tetragonal PdAuIn4 (P4/mmm), (101) facet, 14.9 Å film by HISS → E_vac − EF 4.13 eV
hexagonal MgLaCu2 (P6_3/mmc), (10-10) facet, 11.9 Å film by HSE03 → E_vac − EF 2.94 eV
rhombohedral dimolybdenum carbide (R-3m), (11-20) facet, 8.9 Å film by r2SCAN+SOC → E_vac − EF 4.00 eV [experimental value: Mo2C (phase not stated): work function 4.74 eV]
IrAuSn4, (101) film, about 11 Å thick ({111} on the underlying cubic axes) by rMS-RPBEl → E_vac − EF 4.05 eV
RhPt5, thin (100)-oriented layer, about 10 Å thick, with Ir for the outermost Pt by TM → E_vac − EF 5.64 eV
CuPSe (Pnma), (001) surface, 8.0 Å film by PBEsol → E_vac − EF 5.11 eV
tetragonal TaNi4Al5 (P4/mmm), (110) facet, 8.0 Å film by r2SCAN+rVV10 → E_vac − EF 4.71 eV
rhombohedral BaPtGa2 (R-3m), (11-20) facet, 6.4 Å film by r2SCAN → E_vac − EF 3.29 eV
monoclinic Sc5SnTe5 (C2/m), (010) facet, 8.7 Å film by WC → E_vac − EF 3.78 eV
hexagonal hafnium disilicide (P6_222), (0001) facet, 11.3 Å film by LDA → E_vac − EF 3.54 eV [experimental value: HfSi2 (Cmcm): work function 4.51 eV (298 K)]
Nb3Ni2 (I4/mmm), (110) surface, 4.5 Å film by AM05 → E_vac − EF 4.00 eV
layered LiMoO2 (R-3m), (10-10) facet, 5.6 Å film by r2SCAN → E_vac − EF 4.23 eV